- TiN(111), with a full layer of O in the places of the next N, and H on one O in three, carrying the product of Mo(CO)6 → Mo(CO)5* + CO, reaction Mo(CO)5* + H2 → Mo(CO)4(H2)* + CO, in-plane cell area 0.93 nm²: optB88-vdW//r2SCAN+rVV10 (remark: not checked against measurements; the ligand could probably leave far faster unaided; the precursor's own reaction is doubtful; the saddle may be that of another motion) energy barrier with respect to the adsorbed state 1.16 eV, apparent activation energy relative to the separated reactants 1.02 eV